{"formula": "Ag₃Ge₅P₆", "sg": "I-43m", "xc": "r²SCAN", "density [g/cm³]": 5.21, "energy above competing phases [meV/atom]": -12, "cohesive energy [eV/atom]": 3.50}
{"formula": "Hf3ZrN2", "sg": "C2/m", "xc": "GGA-PBEsol", "density [g/cm³]": 11.77, "energy above competing phases [meV/atom]": 26, "states at Fermi level [per eV per atom]": 0.94}
{"formula": "TaRhTe4", "sg": "Pmn21", "xc": "r2SCAN+rVV10", "density [g/cm³]": 8.27, "energy above competing phases [meV/atom]": -19, "cohesive energy [eV/atom]": 4.50, "states at Fermi level [per eV per atom]": 0.13}
{"formula": "niobium selenide NbSe₄", "sg": "P4/mcc", "xc": "r2SCAN+rVV10", "density [g/cm³]": 6.07, "energy above competing phases [meV/atom]": 28, "cohesive energy [eV/atom]": 4.13, "states at Fermi level [per eV per atom]": 0.22}
{"formula": "As₂Pb₃S₄Te₂", "sg": "R-3m", "xc": "r2SCAN+rVV10", "density [g/cm³]": 6.72, "energy above competing phases [meV/atom]": 37, "cohesive energy [eV/atom]": 3.34}
{"formula": "Dy2S3", "sg": "Pnma", "xc": "HSE06+D3", "density [g/cm³]": 6.86, "energy above competing phases [meV/atom]": -65, "measured": "density 6.55 g/cm³ (orthorhombic)"}
{"formula": "B1 indium nitride", "xc": "r2SCAN+rVV10", "density [g/cm³]": 8.56, "energy above competing phases [meV/atom]": 133, "cohesive energy [eV/atom]": 3.74, "measured": "InN (P63mc): density 6.81 g/cm³ (298 K), cohesive energy 3.86 eV per atom (heats of formation)"}
{"formula": "Li4TiO4", "sg": "Cmcm", "xc": "r²SCAN", "density [g/cm³]": 2.61, "energy above competing phases [meV/atom]": -5, "cohesive energy [eV/atom]": 5.07}
{"formula": "LaInO3", "sg": "Ibca", "xc": "r2SCAN+rVV10", "density [g/cm³]": 6.42, "energy above competing phases [meV/atom]": 168, "cohesive energy [eV/atom]": 5.78}
{"formula": "magnesium hafnate (MgHfO₃)", "sg": "R3c", "xc": "r²SCAN", "density [g/cm³]": 7.33, "energy above competing phases [meV/atom]": 32, "cohesive energy [eV/atom]": 6.76}
{"formula": "hafnium tantalum carbide Hf₂TaC₂", "sg": "C2/c", "xc": "r²SCAN", "density [g/cm³]": 13.08, "energy above competing phases [meV/atom]": 79, "cohesive energy [eV/atom]": 8.01, "states at Fermi level [per eV per atom]": 0.32}
{"formula": "zinc manganese fluoride ZnMnF₆", "sg": "R-3", "xc": "r²SCAN", "density [g/cm³]": 4.16, "energy above competing phases [meV/atom]": -77, "cohesive energy [eV/atom]": 3.90}
{"formula": "LiHC₂O₂", "sg": "P-1", "xc": "r2SCAN+rVV10", "density [g/cm³]": 1.87, "energy above competing phases [meV/atom]": 162, "cohesive energy [eV/atom]": 5.31}
{"formula": "monoclinic HfO2", "sg": "P21/c", "xc": "r²SCAN", "density [g/cm³]": 10.10, "energy above competing phases [meV/atom]": -389, "cohesive energy [eV/atom]": 7.82, "measured": "density 10.3 g/cm³ (monoclinic, powder), cohesive energy 7.81 eV per atom (monoclinic, atomization enthalpy at 298 K, thermochemical cycle)"}
{"formula": "β-GaS", "sg": "P63/mmc", "xc": "r2SCAN+D4", "density [g/cm³]": 3.92, "energy above competing phases [meV/atom]": -91, "measured": "density 3.86 g/cm³ (298 K)"}
{"formula": "lutetium yttrium iridium boride LuYIr₈B₈", "sg": "P-4m2", "xc": "r²SCAN", "density [g/cm³]": 14.68, "energy above competing phases [meV/atom]": 63, "cohesive energy [eV/atom]": 6.93, "states at Fermi level [per eV per atom]": 0.37}